Crystal & Symmetry & lab value & Functional & Result \\
\hline
Li$_{2}$BaGeSe$_{4}$ & I-42m, tetragonal & band gap = 2.4 eV (tetragonal) & r2SCAN & calculated E$_{g}$^dir 1.77 eV \\
Ba2PbCl6 & Fmm2 & - & r2SCAN & calculated E$_{g}$^dir 4.08 eV \\
LiMgF$_{3}$ & P-1, triclinic & - & r2SCAN & calculated E$_{g}$^dir 8.52 eV \\
RbCaIrH$_{6}$ & R3m, rhombohedral & - & r2SCAN & calculated E$_{g}$^dir 3.74 eV \\
LiOH·H$_{2}$O & C2/m, monoclinic & - & HSE06 & calculated E$_{g}$^dir 6.94 eV \\
gallium antimonate & P2$_{1}$2$_{1}$2, orthorhombic & - & HSE06 & calculated E$_{g}$^dir 3.33 eV \\
Sr$_{2}$CrSbO$_{6}$ & C2/m, monoclinic & - & r²SCAN+U & calculated E$_{g}$^dir 2.09 eV \\
RbBrF$_{2}$ & R-3m, rhombohedral & - & HSE06 & calculated E$_{g}$^dir 4.77 eV \\
GeB2O3(OH)2 & Cm & - & r2SCAN & calculated E$_{g}$^dir 5.06 eV \\
bismuth bromide & R-3c, rhombohedral & BiBr3 (P21/c): density = 5720 kg/m³, or 5.72 g/cm³ (298 K) & HSE06+D3 & calculated E$_{g}$^dir 2.54 eV; density ρ 5.75 g/cm^3; signed distance to the hull of all other phases (positive above) 23 meV per atom \\
Li3Sc6Pt4Sb7 & R3 & - & HSE06 & calculated E$_{g}$^dir 0.94 eV; density ρ 7.33 g/cm^3; signed distance to the hull of all other phases (positive above) 129 meV per atom \\
ordered NaBr$_{0.2}$Cl$_{0.8}$ & R-3m, rhombohedral & - & r2SCAN & calculated E$_{g}$^dir 5.05 eV \\
Cs$_{2}$MgGeBr$_{6}$ & P6$_{3}$mc, hexagonal & - & HSE06 & calculated E$_{g}$^dir 4.05 eV \\
Na$_{2}$(NO$_{2}$)(NO$_{3}$) & P1, triclinic & - & HSE06 & calculated E$_{g}$^dir 4.56 eV \\
elpasolite NaCs2SbCl6 & - & - & HSE06 & calculated E$_{g}$^dir 4.06 eV; density ρ 3.21 g/cm^3; signed distance to the hull of all other phases (positive above) 4 meV per atom \\
aluminum antimonate & Pnc2, orthorhombic & - & HSE06 & calculated E$_{g}$^dir 4.17 eV; density ρ 5.88 g/cm^3; signed distance to the hull of all other phases (positive above) 35 meV per atom \\